Computed values

| crystal | symmetry | case | functional | remark | result |
|---|---|---|---|---|---|
| SrSn3Se4 | Pm | - | r2SCAN and r2SCAN+rVV10 | signs depend on the cell's orientation | EO coefficient r33 11.3 pm/V; EO coefficient r11 -6.02 pm/V; EO coefficient r62 -4.36 pm/V; EO coefficient r53 -3.84 pm/V; EO coefficient r31 -3.59 pm/V; EO coefficient r21 -2.76 pm/V |
| V2MgO4 | I4_1/a, tetragonal | - | r2SCAN+U | - | mean coefficient of linear thermal expansion at 100 K 0.6 10⁻⁶/K; mean coefficient of linear thermal expansion at 200 K 3.4 10⁻⁶/K; mean coefficient of linear thermal expansion at room temperature 5.2 10⁻⁶/K; mean coefficient of linear thermal expansion at 400 K 6.1 10⁻⁶/K; mean coefficient of linear thermal expansion at 500 K 6.6 10⁻⁶/K; mean coefficient of linear thermal expansion at 700 K 7.1 10⁻⁶/K |
| PtRb2Se2 | Immm, orthorhombic | at T = 300 K | r2SCAN+rVV10 | - | a-axis phonon thermal conductivity κ_ph 5.1 W/(m K); lattice thermal conductivity along the b axis 1.5 W/(m K); κ_ph ∥ c 1.6 W/(m K) |
| epsilon-V4Ag2O11 | - | - | HSE06 | - | clamped-ion dielectric permittivity ε(∞) 5.43; refractive index (RI) 2.33; linear birefringence 0.166; sub-bandgap reflectance 0.160; α_el 29.0 Å³ per formula unit |
| CuGeSiP3 | Cm | - | r2SCAN | - | average on-site IFC (Cu) 118 N/m; average on-site IFC (Ge) 207 N/m; average on-site IFC (Si) 229 N/m; average on-site IFC (P) 206 N/m |
| HgMgSe2 | I-42d, tetragonal | - | r2SCAN+rVV10 and r2SCAN | - | k²_max (thickness-shear mode) 3.4 %; maximum effective transverse piezoelectric coefficient e_31,f 0.32 C/m²; maximum energy harvesting figure of merit 0.89 GPa |
| Mg2RuH4 | Cmcm | - | r2SCAN | - | frequency of the highest polar LO mode 1909 cm^-1 |
| BaPd2In3 | Cmcm | - | r2SCAN | - | total e–ph coupling constant 0.51; proportion of the total e-ph coupling strength λ carried by the three lowest-lying branches 22 %; SC transition temperature (Tc) 0.74 K; anisotropic superconducting transition temperature 0.84 K; superconducting transition temperature from the McMillan formula 0.85 K; Allen–Dynes T_c 0.87 K |
| Ba5AuI5 | C2/m | - | r2SCAN+rVV10 | - | first moment of the normalized barium partial phonon density of states 73 cm^-1; first moment of the normalized gold partial phonon density of states 61 cm^-1; first moment of the normalized iodine partial phonon density of states 62 cm^-1 |
| InYS3 | Ama2, orthorhombic | - | r2SCAN and r2SCAN+rVV10 | signs depend on the cell's orientation | EO coefficient r33 4.28 pm/V; EO coefficient r23 -3.29 pm/V; EO coefficient r51 -1.83 pm/V; EO coefficient r13 -1.74 pm/V; EO coefficient r42 -1.11 pm/V |
| BaHf(BO3)2 | R-3c | holes | r2SCAN + SOC | - | S at carrier concentration 1e+18 cm⁻³ and T = 300 K 666 μV/K; S at carrier concentration 1e+19 cm⁻³ and T = 300 K 468 μV/K; S at carrier concentration 1e+20 cm⁻³ and T = 300 K 272 μV/K; S at carrier concentration 1e+21 cm⁻³ and T = 300 K 97 μV/K |
| Sn2S3O12 | R-3, rhombohedral | - | r2SCAN+rVV10 | - | √⟨u²⟩ per Cartesian component for Sn at 0 K 0.038 Å; √⟨u²⟩ per Cartesian component for S at 0 K 0.043 Å; √⟨u²⟩ per Cartesian component for O at 0 K 0.064 Å |
| LuCoC2 | Amm2 | - | r2SCAN | - | d_NN(C–C) 1.38 Å; NN Co–C separation 1.90 Å; NN Lu–C separation 2.57 Å |
| MnAsS4 | C2/m, monoclinic | at T = 600 K | r2SCAN+rVV10 | - | frequency at 50% cumulative lattice thermal conductivity 72 cm^-1; frequency at 90% cumulative lattice thermal conductivity 159 cm^-1 |
| Ga4Ba3O9 | P-1, triclinic | - | r2SCAN | without LO-TO splitting | highest optical phonon frequency at Γ 753 cm^-1 |
| PtMgTeO6 | P-31c, trigonal | - | r2SCAN | - | NN Te–O separation 1.94 Å; NN Pt–O separation 2.01 Å; NN Mg–O separation 2.15 Å |